DFT results

adsorbed MoOCl4 on the Si-terminated tetragonal-phase MoSi2(112) slab with a preadsorbed CH3 coverage of 6.5 nm⁻², surface cell area 1.24 nm² | rev-vdW-DF2 (remark: the surface itself rearranges; the layer rearranges into a higher form than its reference, and a lower one may exist; an adsorbed state may be short-lived; the layer has a lower arrangement that the search missed; may include a further rebuilding of the surface) | Mo–O bond length in the adsorbate 2.09 Å